Computed values

Tl3InO6 (R3) by QSGW with the vertex → band gap by QSGW with the vertex 1.28 eV, least direct gap by QSGW with the vertex 1.28 eV
ZrSc2BaS6 (C2/m) by QSGW with the vertex → band gap by QSGW with the vertex 2.95 eV, least direct gap by QSGW with the vertex 3.56 eV
Cd2TeS (Pmc21) by QSGW with the vertex → band gap by QSGW with the vertex 1.48 eV, least direct gap by QSGW with the vertex 1.48 eV
LiCsO (P4/nmm) by QSGW with the vertex → band gap by QSGW with the vertex 4.81 eV, least direct gap by QSGW with the vertex 4.93 eV
In8AsP7 (F-43m) by QSGW with the vertex → band gap by QSGW with the vertex 1.36 eV
chalcopyrite cadmium tin phosphide (I-42d) by QSGW with the vertex → band gap by QSGW with the vertex 1.20 eV, least direct gap by QSGW with the vertex 1.20 eV; vs experiment: band gap 1.17 eV (chalcopyrite, 298 K, direct), band gap 1.17 eV (chalcopyrite, direct, lowest interband transition A)
BaCaTe2 (R-3m) by QSGW with the vertex → band gap by QSGW with the vertex 2.95 eV, least direct gap by QSGW with the vertex 3.80 eV
Mg2SeS (R-3m) by QSGW with the vertex → band gap by QSGW with the vertex 4.05 eV, least direct gap by QSGW with the vertex 4.75 eV
MgCd3GeS6 (Cc) by QSGW with the vertex → band gap by QSGW with the vertex 3.51 eV, least direct gap by QSGW with the vertex 3.51 eV
zinc-blende indium antimonide by QSGW with the vertex → band gap by QSGW with the vertex 0.31 eV, least direct gap by QSGW with the vertex 0.31 eV; vs experiment: band gap 0.17 eV (sphalerite, 300 K, direct), band gap 0.17 eV (298 K, direct)
CdMgSr2Sb2Te (R3m) by QSGW with the vertex → band gap by QSGW with the vertex 1.69 eV, least direct gap by QSGW with the vertex 1.69 eV
SrLaAlGeO6 (F-43m) by QSGW with the vertex → band gap by QSGW with the vertex 6.76 eV, least direct gap by QSGW with the vertex 6.76 eV